First-principles data

a single Cu adatom on Pt(111) under 1.5% of biaxial compression | r2SCAN+rVV10 (remark: the program warned about an electronic state) | distance to the nearest Pt atom (at its lowest site): 2.47 Å | height above the clean surface's outermost atom (at its lowest site): 1.86 Å | Bader charge (at its lowest site): 0.40 e | magnitude of its Hirshfeld spin moment (at its lowest site): 0.00 μB | energy in the hcp hollow less that in the fcc hollow: 0.063 eV